r2SCAN meta-GGA run on Mg2Pd3Sn (10-10) in P-3m1, outermost layer half a plane of PdSn, subsurface MgPd finished: outward shift δz of outer Pd atoms with respect to mid-slab = -0.31 angstrom, outward shift δz of outer Sn atoms with respect to mid-slab = -0.04 angstrom
r2SCAN meta-GGA run on LaIr2Ga2 (101) in I4/mmm, outermost layer Ga, subsurface Ir finished: outward shift δz of outer Ga atoms with respect to mid-slab = 0.33 angstrom
r2SCAN meta-GGA run on PuPd (001) in Pnma, outermost layer PuPd, subsurface PuPd finished: outward shift δz of outer Pd atoms with respect to mid-slab = -0.26 angstrom, outward shift δz of outer Pu atoms with respect to mid-slab = -0.06 angstrom
r2SCAN meta-GGA run on Sc2BC2 (101) in I4/mmm, outermost layer Sc, subsurface C finished: outward shift δz of outer Sc atoms with respect to mid-slab = -0.18 angstrom
r2SCAN meta-GGA run on BiFeIrO6 (10-12) in P-31c, outermost layer O, subsurface O, O and O finished: outward shift δz of outer O atoms with respect to mid-slab = -0.09 angstrom
r2SCAN meta-GGA run on AgBO2 (010) in Cc, outermost layer Ag, subsurface O finished: outward shift δz of outer Ag atoms with respect to mid-slab = -1.19 angstrom
r2SCAN meta-GGA run on Gd2B4O9 in P-1, (100) surface, ending in O over half a plane of B, O, Gd, O and 3 O finished: outward shift δz of outer O atoms with respect to mid-slab = -2.05 angstrom
r2SCAN meta-GGA run on CaGa4O7 in C2/c, (100) surface, ending in half a plane of CaO over 2 O finished: outward shift δz of outer Ca atoms with respect to mid-slab = -0.86 angstrom, outward shift δz of outer O atoms with respect to mid-slab = -0.41 angstrom
r2SCAN+rVV10 run on LaZnSbS (10-14) in R-3m, outermost layer ZnS, subsurface LaSb finished: outward shift δz of outer Zn atoms with respect to mid-slab = -0.87 angstrom, outward shift δz of outer S atoms with respect to mid-slab = 0.27 angstrom
r2SCAN meta-GGA run on pyrite-type SiAs2 (201), outermost layer As, subsurface As finished: outward shift δz of outer As atoms with respect to mid-slab = -0.22 angstrom
r2SCAN meta-GGA run on HoCu4In (110) in F-43m, outermost layer half a plane of Cu, subsurface HoCu2In finished: outward shift δz of outer Cu atoms with respect to mid-slab = -0.29 angstrom
r2SCAN meta-GGA run on Ca3Ir4Si4 (110) in I-43m, outermost layer half a plane of Ca, subsurface Si finished: outward shift δz of outer Ca atoms with respect to mid-slab = -0.28 angstrom
r2SCAN meta-GGA run on inverse Heusler Fe2CoGa (110), outermost layer Fe2CoGa, subsurface Fe2CoGa finished: outward shift δz of outer Ga atoms with respect to mid-slab = 0.17 angstrom, outward shift δz of outer Co atoms with respect to mid-slab = -0.09 angstrom
r2SCAN+rVV10 run on KTlBr4 (101) in Pnna, outermost layer K, subsurface Br finished: outward shift δz of outer K atoms with respect to mid-slab = -0.34 angstrom
r2SCAN meta-GGA run on PtAsP (210) in P213, outermost layer P, subsurface P and 2 Pt finished: outward shift δz of outer P atoms with respect to mid-slab = -0.13 angstrom
r2SCAN+rVV10 run on Cs3SbS4·H2O (100) in P21/c, outermost layer S, subsurface Cs finished: outward shift δz of outer S atoms with respect to mid-slab = 0.08 angstrom
r2SCAN meta-GGA run on Y6In2N in Fm-3m, (110) surface, ending in 2 Y over Y2In2N finished: outward shift δz of outer Y atoms with respect to mid-slab = -0.04 angstrom
r2SCAN meta-GGA run on AgRh(SO4)2 (001) in C2/m, outermost layer half a plane of Ag, subsurface O finished: outward shift δz of outer Ag atoms with respect to mid-slab = -0.28 angstrom
r2SCAN+rVV10 run on Tm(NO3)3 in P21/c, (100) surface, ending in O over O and N finished: outward shift δz of outer O atoms with respect to mid-slab = -0.02 angstrom
r2SCAN meta-GGA run on TbMoO4F (10-2) in P21/c, outermost layer O, subsurface F and 2 O finished: outward shift δz of outer O atoms with respect to mid-slab = -0.53 angstrom
r2SCAN meta-GGA run on Sr4Pd5P5 in Cmcm, (152) surface, ending in 2 P over 2 P and PdP finished: outward shift δz of outer P atoms with respect to mid-slab = -0.33 angstrom
r2SCAN meta-GGA run on alpha-CaSiO3 (112) in C2/c, outermost layer O (out of SiO4), subsurface Ca (out of CaSi), O, half a plane of Ca2Si2O4, O, O, Si (out of CaSi), CaO2, SiO3 (out of SiO4) and Ca2SiO2 finished: outward shift δz of outer O atoms with respect to mid-slab = -0.23 angstrom
r2SCAN meta-GGA run on Co21Ge2B6 (111) in Fm-3m, outermost layer 3 Co, subsurface 3 Co and 3 B finished: outward shift δz of outer Co atoms with respect to mid-slab = -0.04 angstrom
r2SCAN meta-GGA run on damiaoite (PtIn2), (111) surface plane, outermost layer In, subsurface Pt finished: outward shift δz of outer In atoms with respect to mid-slab = -0.04 angstrom
r2SCAN meta-GGA run on Sc2SbSe (101) in Pnma, outermost layer Se, subsurface Sc finished: outward shift δz of outer Se atoms with respect to mid-slab = 0.07 angstrom
r2SCAN meta-GGA run on Sc2TaRu3 (130) in Cmmm, outermost layer half a plane of Ru, subsurface Sc2Ta finished: outward shift δz of outer Ru atoms with respect to mid-slab = -0.25 angstrom
r2SCAN meta-GGA run on AgCd2GaS4 in Pmn21, (010) surface, ending in S over Ag finished: outward shift δz of outer S atoms with respect to mid-slab = 0.25 angstrom
r2SCAN meta-GGA run on Nb5Bi (130) in Cmmm, outermost layer half a plane of Nb, subsurface Nb and Nb2Bi finished: outward shift δz of outer Nb atoms with respect to mid-slab = -0.18 angstrom
r2SCAN meta-GGA run on MgGe2O5 (100) in C2/c, outermost layer O, subsurface O and MgGe2O finished: outward shift δz of outer O atoms with respect to mid-slab = -0.09 angstrom
r2SCAN meta-GGA run on tetragonal BaO2 in I4/mmm, (110) surface, ending in BaO2 over BaO2 finished: outward shift δz of outer O atoms with respect to mid-slab = -0.06 angstrom, outward shift δz of outer Ba atoms with respect to mid-slab = -0.06 angstrom
r2SCAN meta-GGA run on olivine-type NaHoGeO4 (010), outermost layer half a plane of Na, subsurface O finished: outward shift δz of outer Na atoms with respect to mid-slab = 0.11 angstrom
r2SCAN meta-GGA run on Fe3C-type Pt3Si (011), outermost layer Pt, subsurface PtSi finished: outward shift δz of outer Pt atoms with respect to mid-slab = -0.30 angstrom